Mg2PtPd3 (1 0 0) in Cmmm, 8.0 Å thin film by v2-sregTM => work function 4.4 eV